First-principles data

TiVNi₂Si₄ [I4/mmm]
functional: LDA
remark: doubtful: it includes the strain energy of another functional's geometry
formation energy: -0.52 eV per atom

KNa₂Au₃P₂ [R-3m]
functional: AM05
formation energy: -0.40 eV per atom